Calculated properties

Ni3CdH in Pm-3m was studied in r2SCAN, where its net moment equals 0.15 μB per atom.

pyrochlore Lu2Ge2O7 in Fd-3m was studied in r2SCAN, where its net moment equals 0.00 μB per atom.

Within r2SCAN, PrAgBi2 in P4/nmm (remark: 4f moments left out) is found to have a net moment of 0.00 μB per atom.

Zr5C4O in C2/m was studied in r2SCAN, where its net moment equals 0.00 μB per atom.

K3Mg2Cr2F12 in C2/c was studied in r2SCAN+U (remark: the magnetic order is undecided), where its net moment equals 0.37 μB per atom.

SrCd(SeO4)2 in P321 was studied in r2SCAN, where its net moment equals 0.00 μB per atom.

PbIF7 in P-42_1m was studied in PBE, where its net moment equals 0.00 μB per atom.

Within HSE06, TiTc2O6 in P-31m is found to have a net moment of 0.00 μB per atom.

NaBiW2O8 in P2/c was studied in HSE06, where its net moment equals 0.00 μB per atom.

Within r2SCAN, Fe2CoPdN in P4/mmm is found to have a net moment of 1.56 μB per atom.

TaV4N5 in C2 was studied in r2SCAN, where its net moment equals 0.00 μB per atom.

Na3Mo2Cl9 in R32 was studied in PBE, where its net moment equals 0.00 μB per atom.

Within r2SCAN, ordered Na0.5Li0.5VCl3 in R3 is found to have a net moment of 0.00 μB per atom.

Within r2SCAN+rVV10, ordered La2BeSb2.5As1.5 in Pmm2 is found to have a net moment of 0.00 μB per atom.

ScReOs2B2 in P-62m was studied in r2SCAN, where its net moment equals 0.00 μB per atom.

Within r2SCAN, β-MoO3 is found to have a net moment of 0.00 μB per atom.